Simulation summary

- zirconium selenide Zr2Se3 (C2/m): r2SCAN+rVV10 cell volume per atom 22.9 Å^3/atom
- potassium thallium indium selenide KTl2In3Se6 (C2/m), neutral In vacancy: r2SCAN+rVV10 change in net magnetic moment per vacancy 0.00 Bohr magnetons
- intermetallic Pd7Bi8 (P-3m1): r2SCAN+rVV10 net spin moment 0.00 Bohr magnetons per atom
- Mn2HfO6 (P-31m), (10-12) surface: DFT-r2SCAN surface energy 1.62 J/m2